First-principles data

substitutional Ni on the Si site 2.3 Å below the Mo/Si-terminated (110) surface of tetragonal MoSi$_{2}$ | rev-vdW-DF2 | signed vertical distance of Ni above the clean slab's top atoms -2.23 Å | distance of Ni from the ideal lattice position 0.08 Å | nearest-neighbor Ni–Si distance 2.35 Å | nearest-neighbor Ni–Mo distance 2.61 Å | Bader charge on Ni -0.34 e | maximum displacement of the host atoms 0.23 Å
Ni in place of one Sc atom 2.6 Å below the Sc-terminated ScSi(010) surface, axes c < a < b, Ni relaxes off the site | rev-vdW-DF2 | signed vertical distance of Ni above the clean slab's top atoms -3.03 Å | distance of Ni from the ideal lattice position 0.83 Å | nearest-neighbor Ni–Si distance 2.35 Å | nearest-neighbor Ni–Sc distance 2.87 Å | Bader charge on Ni -0.42 e | maximum displacement of the host atoms 0.17 Å